Simulation summary

gaseous YCp2F; PBE0-D3(BJ); d$_{min}$(Y-C), central atom to ligand 2.626 Å; longest Y–C distance from central atom to ligand 2.647 Å; R(Y-F), central atom-ligand 2.009 Å; partial charge on the central Y from IAO population analysis 1.41 e; q$_{Bader}$(Y), central atom 2.07 e
gaseous YCp3⁺, doublet, cation of: tris(cyclopentadienyl)yttrium; ωB97X-D3(BJ); shortest distance from the central yttrium atom to a ligand carbon atom 2.622 Å; longest centre–ligand distance r$_{max}$(Y–C) 2.647 Å; smallest Cp-Y-Cp angle 120 degrees; largest Cp-Y-Cp angle 121 degrees
gaseous [Y(iPr)3]2; PBE0-D3(BJ); d$_{min}$(Y-C), central atom to ligand 2.356 Å; longest Y–C distance from central atom to ligand 2.919 Å; partial charge on the central Y from IAO population analysis 1.11 e; q$_{Bader}$(Y), central atom 1.95 e; distance between the two central atoms 3.123 Å
gaseous YCp3(NH2Me); PBE0-D3(BJ); d$_{min}$(Y-C), central atom to ligand 2.676 Å; longest Y–C distance from central atom to ligand 2.752 Å; R(Y-N), central atom-ligand 2.524 Å; partial charge on the central Y from IAO population analysis 1.18 e; q$_{Bader}$(Y), central atom 1.96 e
gaseous Y(dmp)3, dmp: 3-dimethylaminopropyl; PBE0-D3(BJ); d$_{min}$(Y-C), central atom to ligand 2.434 Å; longest Y–C distance from central atom to ligand 2.451 Å; d$_{min}$(Y-N), central atom to ligand 2.548 Å; longest Y–N distance from central atom to ligand 2.708 Å; partial charge on the central Y from IAO population analysis 1.24 e; q$_{Bader}$(Y), central atom 2.06 e
gaseous YCp3(NHMe2); PBE0-D3(BJ); d$_{min}$(Y-C), central atom to ligand 2.675 Å; longest Y–C distance from central atom to ligand 2.768 Å; R(Y-N), central atom-ligand 2.594 Å; partial charge on the central Y from IAO population analysis 1.19 e; q$_{Bader}$(Y), central atom 1.96 e
single Y atom on free-standing graphene with a divacancy co-doped by N and O alternating over its 4 rim sites, at the transition state for passing through; r2SCAN+rVV10; minimum Y–C distance 2.60 Å; deformation energy, E$_{def}$, of the 2D sheet 2.76 eV
gaseous YCp2Et; PBE0-D3(BJ); d$_{min}$(Y-C), central atom to ligand 2.356 Å; longest Y–C distance from central atom to ligand 2.637 Å; partial charge on the central Y from IAO population analysis 1.20 e; q$_{Bader}$(Y), central atom 1.92 e
gaseous YCp2(NHMe); PBE0-D3(BJ); d$_{min}$(Y-C), central atom to ligand 2.632 Å; longest Y–C distance from central atom to ligand 2.642 Å; R(Y-N), central atom-ligand 2.149 Å; partial charge on the central Y from IAO population analysis 1.24 e; q$_{Bader}$(Y), central atom 1.99 e
gaseous Y(allyl)3; PBE0-D3(BJ); d$_{min}$(Y-C), central atom to ligand 2.495 Å; longest Y–C distance from central atom to ligand 2.597 Å; partial charge on the central Y from IAO population analysis 1.27 e; q$_{Bader}$(Y), central atom 1.93 e